Simulation summary

the gas-phase reaction GeI4 + NH3 → GeI3(NH2) + HI was studied in CCSD(T)//PBE0-D3(BJ) (remark: not checked against measurements), where its reaction enthalpy at 298 K equals 59.9 kJ/mol. Within r²SCAN+rVV10//PBE0-D3(BJ), the gas-phase reaction CH3CH(CH3)CH2CH(CH3)CH3 → CH3CH(CH2)CH3 + CH3CHCH3 is found to have a reaction enthalpy at 298 K of 320.2 kJ/mol. the gas-phase reaction CH3CH(CH3)CHC(CH3)CH3 → CH3C(CH3)CHC(CH3)CH3 + H was studied in rev-vdW-DF2//PBE0-D3(BJ) (remark: not checked against measurements), where its reaction enthalpy at 298 K equals 340.9 kJ/mol. the gas-phase reaction Zr(OMe)3(OiPr) → ZrH(OMe)3 + Me2CO was studied in r²SCAN-D4//PBE0-D3(BJ) (remark: not checked against measurements), where its reaction enthalpy at 298 K equals 216.2 kJ/mol. the gas-phase reaction SiH3I → SiHI + H2 was studied in CCSD(T)//PBE0-D3(BJ) (remark: not checked against measurements), where its reaction enthalpy at 298 K equals 186.3 kJ/mol. Within r²SCAN-D4//PBE0-D3(BJ), the gas-phase reaction Nb(OEt)5 + H2 → NbH(OEt)4 + EtOH (remark: not checked against measurements) is found to have a reaction enthalpy at 298 K of 123.1 kJ/mol. Within optB88-vdW//PBE0-D3(BJ), the gas-phase reaction Al(CH3)ClI → AlClI + CH3 (remark: not checked against measurements) is found to have a reaction enthalpy at 298 K of 317.3 kJ/mol. the gas-phase reaction Zr(OEt)4 + NH3 → Zr(NH2)(OEt)3 + EtOH was studied in PBE0-D3(BJ) (remark: not checked against measurements), where its reaction enthalpy at 298 K equals 77.7 kJ/mol and its reaction entropy at 298 K and 1 bar equals 42 J/(mol K). Within ωB97M(2)//PBE0-D3(BJ), the gas-phase reaction Bi(NEtMe)3 → Bi(NHMe)(NEtMe)2 + C2H4 (remark: not checked against measurements) is found to have a reaction enthalpy at 298 K of 85.5 kJ/mol. Within ωB97M-V//PBE0-D3(BJ), the gas-phase reaction ZnBr2 + H2S → ZnBr(SH) + HBr (remark: not checked against measurements) is found to have a reaction enthalpy at 298 K of 46.4 kJ/mol, a Gibbs energy of reaction at 298 K and 1 bar of 43 kJ/mol, a Gibbs energy of reaction at 500 K and 1 bar of 40 kJ/mol and a Gibbs energy of reaction at 700 K and 1 bar of 37 kJ/mol. the gas-phase conversion of Pt(CH2CHCH2)2 to Pt(CH2CHCH2)(SiH3) via silylation by SiH4 with release of CH3CHCH2 was studied in PBE0-D3(BJ)//ωB97X-D3(BJ) (remark: not checked against measurements), where its reaction enthalpy at 298 K equals 54.7 kJ/mol. the gas-phase reaction Zn(C2H5)I → Zn(C2H5) + I was studied in r²SCAN-D4//PBE0-D3(BJ) (remark: not checked against measurements), where its reaction enthalpy at 298 K equals 326.1 kJ/mol. Within r²SCAN-D4//PBE0-D3(BJ), the gas-phase reaction Al(CH3)2Cl → Al(CH2)Cl + CH4 (remark: not checked against measurements) is found to have a reaction enthalpy at 298 K of 289.3 kJ/mol. the gas-phase reaction Sc(acac)3 → Sc(CH3C(O)CHCO)(acac)2 + CH3 (acac: acetylacetonate) was studied in r²SCAN+rVV10//PBE0-D3(BJ) (remark: not checked against measurements), where its reaction enthalpy at 298 K equals 355.5 kJ/mol. Within r²SCAN-D4//PBE0-D3(BJ), the gas-phase reaction TaCl5 + H2O → TaCl4(OH) + HCl (remark: not checked against measurements) is found to have a reaction enthalpy at 298 K of -7.8 kJ/mol. the gas-phase reaction CH3N(CH3)CHO → CH3N(CH2)CHO + H was studied in optB88-vdW//PBE0-D3(BJ) (remark: not checked against measurements), where its reaction enthalpy at 298 K equals 376.6 kJ/mol.